At the r2SCAN level, a nitrogen dopant on an oxygen site (site 2 of 3) in O8P2RbTa in C2/m, No. 12 (sublattice concentration 1/24) shows a total spin moment per cell of 1 μB and a largest local spin magnetic moment μ_spin of 0.550 μB. According to BLYP+U, a platinum dopant on a lithium site in FeLa2LiO6 in R-3, No. 148 (sublattice concentration 1/4) (remark: not the ground state) has a total spin moment per cell of 15 μB and a largest local spin magnetic moment μ_spin of 3.643 μB. According to PBEsol, a neutral interstitial oxygen atom in Br6MnRb4 in R-3c, No. 167 (supercell size: 44 atoms) has a total spin moment per cell of 20 μB and a largest local spin magnetic moment μ_spin of 4.495 μB. According to mBJ, Mn substituting for Si in β-MoSi2 in P6222 (1 in 18) (remark: doubtful: the moment doesn't fit the electron count, so bands are partly filled on this k-mesh) has a total spin moment per cell of 3.944 μB and a largest local spin magnetic moment μ_spin of 3.108 μB. According to HSE06, Ru substituting for Cd in rock-salt CdS in Fm-3m (1 in 27) (remark: doubtful) has a total spin moment per cell of 0.000 μB and a largest local spin magnetic moment μ_spin of 0.000 μB. According to HSEsol, a neutral Co-on-Zn antisite in CoZnO2 in Pc (32-atom cell) has a total spin moment per cell of 3 μB and a largest local spin magnetic moment μ_spin of 2.440 μB. At the r2SCAN+D3(BJ) level, a neutral calcium-on-zirconium antisite in CaF6Zr in Cmme, No. 67 (supercell size: 32 atoms) shows a total spin moment per cell of 2 μB. At the LDA level, a neutral aluminum vacancy defect (site 3 of 5) in Al5As4Ga3P4 in R3m, No. 160 (supercell size: 48 atoms) (remark: doubtful: the moment doesn't fit the electron count, so bands are partly filled on this k-mesh) shows a total spin moment per cell of 1.279 μB and a largest local spin magnetic moment μ_spin of 0.129 μB. At the rVV10 level, a bismuth dopant on a sulfur site in S2Sn in C2/m, No. 12 (sublattice concentration 1/24) shows a total spin moment per cell of 1 μB and a largest local spin magnetic moment μ_spin of 0.354 μB. At the HSE06 level, a barium dopant on a strontium site in IrLiO6Sr3 in R-3c, No. 167 (sublattice concentration 1/12) shows a total spin moment per cell of 8 μB and a largest local spin magnetic moment μ_spin of 1.023 μB. According to r2SCAN, a neutral yttrium interstitial in Cl6RbTl2Y in R3, No. 146 (supercell size: 30 atoms) has a total spin moment per cell of 0.997 μB and a largest local spin magnetic moment μ_spin of 0.264 μB. According to PBEsol, Hg substituting for In (site 3 of 4) in In4Sn3O12 in P1 (1 in 8) has a total spin moment per cell of 1 μB and a largest local spin magnetic moment μ_spin of 0.228 μB. At the PBEsol+SOC level, a gold dopant on a zinc site in ilmenite-type O3SiZn in R-3, No. 148 (sublattice concentration 1/8) shows a total spin moment per cell of 0.958 μB, a largest local spin magnetic moment μ_spin of 0.482 μB and a maximum on-site orbital magnetic moment (absolute value) of 0.214 μB. According to LDA, a neutral S vacancy in NaFeS2O8 in C2/m (36-atom cell) (remark: not the ground state) has a total spin moment per cell of 13 μB and a largest local spin magnetic moment μ_spin of 4.072 μB. According to LDA, a neutral Ga vacancy (site 4 of 5) in a sheet of InGa5TeSe5 (36-atom cell) has a total spin moment per cell of 1 μB and a largest local spin magnetic moment μ_spin of 0.261 μB. According to PBEsol, a sodium dopant on a magnesium site (site 1 of 3) in ordered Mg0.75Zn0.25O in Cm, No. 8 (sublattice concentration 1/12) has a total spin moment per cell of 1 μB and a largest local spin magnetic moment μ_spin of 0.208 μB. At the r2SCAN+rVV10 level, a neutral Bi vacancy (site 4 of 4) in GeBi4S7 in Cm (36-atom cell) shows a total spin moment per cell of 1 μB and a largest local spin magnetic moment μ_spin of 0.196 μB. According to r2SCAN+D3(BJ)-ATM, a palladium dopant on a gallium site (site 1 of 2) in CaGa4O7 in C2/c, No. 15 (x_Pd = 6.25%) has a total spin moment per cell of 1 μB and a largest local spin magnetic moment μ_spin of 0.514 μB. At the rSCAN level, a neutral scandium vacancy defect (site 1 of 4) in ordered Sc0.625Al0.375N in P4mm, No. 99 (supercell size: 32 atoms) (remark: doubtful: the moment doesn't fit the electron count, so bands are partly filled on this k-mesh) shows a total spin moment per cell of 1.188 μB and a largest local spin magnetic moment μ_spin of 0.139 μB. At the PBEsol level, an antimony dopant on a sulfur site (next to 2 Hg and 2 Zn) in HgS3Zn2 in Cm, No. 8 (sublattice concentration 1/15) (remark: doubtful: it relaxed to a cell whose proportions differ from the given one's by over 8%) shows a total spin moment per cell of 0.857 μB and a largest local spin magnetic moment μ_spin of 0.150 μB. At the BEEF-vdW level, a rubidium dopant on a thallium site (8-fold site) in Cl5CoTl3 in I4/mcm, No. 140 (sublattice concentration 1/12) shows a total spin moment per cell of 12 μB and a largest local spin magnetic moment μ_spin of 2.436 μB. At the EV93 level, a boron dopant on a carbon site (site 1 of 2) in C4O4Ru in Ibam, No. 72 (sublattice concentration 1/16) (remark: doubtful: the moment doesn't fit the electron count, so bands are partly filled on this k-mesh) shows a total spin moment per cell of 0.580 μB and a largest local spin magnetic moment μ_spin of 0.017 μB. At the PBEsol level, a copper dopant on a nickel site in MgNiO2 in Pmmm, No. 47 (sublattice concentration 1/8) shows a total spin moment per cell of 1 μB and a largest local spin magnetic moment μ_spin of 1.271 μB. According to WC, a lanthanum dopant on a calcium site in CaIPSr in R3m, No. 160 (sublattice concentration 1/7) (remark: doubtful) has a total spin moment per cell of 0.333 μB and a largest local spin magnetic moment μ_spin of 0.022 μB. At the r2SCAN level, a neutral indium vacancy defect (site 7 of 8) in ordered InP0.875Sb0.125 in R3m, No. 160 (supercell size: 48 atoms) (remark: doubtful) shows a total spin moment per cell of 0.111 μB and a largest local spin magnetic moment μ_spin of 0.032 μB. According to HSE06, Hf substituting for Ru in SrRuO3 in I4/mcm (1 in 8) has a total spin moment per cell of 14 μB and a largest local spin magnetic moment μ_spin of 1.386 μB. According to HSE06, a neutral phosphorus vacancy defect (site 5 of 5) in Ga6NP5 in P3m1, No. 156 (supercell size: 48 atoms) (remark: doubtful) has a total spin moment per cell of 1 μB. At the PBEsol level, a platinum dopant on an indium site in thortveitite-type Ge2In2O7 in C2/m, No. 12 (sublattice concentration 1/6) shows a total spin moment per cell of 1 μB and a largest local spin magnetic moment μ_spin of 0.506 μB. According to PBEsol, a neutral nitrogen vacancy defect in Ac2ClNO in P3m1, No. 156 (supercell size: 30 atoms) has a total spin moment per cell of 0.938 μB and a largest local spin magnetic moment μ_spin of 0.030 μB. At the PBEsol level, Ga substituting for Si (site 1 of 2) in two-layer pseudowollastonite (CaSiO3) in C2/c (1 in 6) shows a total spin moment per cell of 0.932 μB and a largest local spin magnetic moment μ_spin of 0.149 μB. At the PBEsol level, an iridium dopant on a vanadium site in scheelite-type LuO4V (sublattice concentration 1/4) shows a total spin moment per cell of 2 μB and a largest local spin magnetic moment μ_spin of 0.821 μB. At the PBEsol level, Zn substituting for Sc in wolframite-type ScTaO4 in P2/c (1 in 4) shows a total spin moment per cell of 0.999 μB and a largest local spin magnetic moment μ_spin of 0.104 μB.